Simulation summary

| compound | case | functional | remark | harmonic wavenumber (intensity-weighted mean) [cm-1] | harmonic wavenumber with D in place of H [cm-1] |
|---|---|---|---|---|---|
| OH-terminated α-cristobalite SiO2(101) with 4.9 single Si-OH groups per nm² | band of the rock of CH3 bonded to Si (the highest in wavenumber of 3 such; 3 modes per cell) at the reacting site before the step O-SiMe3* + AlMe2(OiPr) → O-AlMe(OiPr)* + SiMe4 (earlier: SiMe3(NMe2) binds at O-H and loses NMe2 as HNMe2), cell area 1.6 nm² | r²SCAN+rVV10 | such values missed their lab check in r2SCAN+rVV10 | 857 | 753 |